First-principles data

r2SCAN+rVV10 with HSE06 band edges predicts that R-3m Ge4As2Te7(0001) on I4/mmm Sr4As2O(001) has a valence band lineup (Ge$_4$As$_2$Te$_7$ measured from Sr$_4$As$_2$O) of 0.318 eV and a conduction band lineup (Ge$_4$As$_2$Te$_7$ measured from Sr$_4$As$_2$O) of -1.27 eV.
r2SCAN+rVV10 predicts that Pt$_6$Si$_5$(001) (P2$_1$/m)/TiO$_2$(100) (P4$_2$/mnm) has a closest atomic contact across the interface of 1.69 angstrom and a dipole-induced potential shift at the interface of -0.361 eV.